Simulation summary

- Ti5Co3 [P63/mcm], neutral Ti-on-Co antisite, 32-atom cell, Co-rich: HSE06 (remark: doubtful: it includes the strain energy of another functional's geometry) formation energy E_f 1.0 eV
- tetragonal Li2RbSbSe4 [I-42m], neutral interstitial krypton atom, 64-site supercell, all Δμ = 0 relative to the elemental phases: SCAN (remark: doubtful: it includes the strain energy of another functional's geometry) formation energy E_f 1.4 eV
- trigonal Zr-Fe-Bi compound Zr6FeBi2 [P31m], neutral vacant zirconium site (14-fold site), 27-site supercell, all Δμ = 0 relative to the elemental phases: BEEF-vdW (remark: doubtful: it includes the strain energy of another functional's geometry) formation energy E_f 2.7 eV
- Ga5Al3N4P4 [R3m], neutral Ga-on-Al antisite (next to 3 N and 1 P), 48-atom cell, from the pure elements: HSE06 (remark: doubtful: it includes the strain energy of another functional's geometry) formation energy E_f 1.1 eV
- tetragonal cadmium mercury zinc telluride CdHg2ZnTe4 [P-42m], neutral mercury-on-cadmium antisite, 32-site supercell, all Δμ = 0 relative to the elemental phases: HSE06 (remark: doubtful: it includes the strain energy of another functional's geometry) formation energy E_f 0.6 eV
- hexagonal zirconium molybdenum nitride ZrMo2N3 [P63/mcm], neutral molybdenum-on-zirconium antisite, 36-site supercell, all Δμ = 0 relative to the elemental phases: MACE-MPA-0 (machine-learned potential) formation energy E_f 1.6 eV
- In3Al3P5As [P1], neutral As-on-In antisite (site 1 of 3), 24-atom cell, from the pure elements: AM05 (remark: doubtful: it includes the strain energy of another functional's geometry) formation energy E_f 1.8 eV
- trigonal gallium aluminum arsenide GaAl3As4 [P3m1], neutral gallium-on-arsenic antisite (site 7 of 8), 64-site supercell, all Δμ = 0 relative to the elemental phases: HSE06 (remark: doubtful: it includes the strain energy of another functional's geometry) formation energy E_f 3.4 eV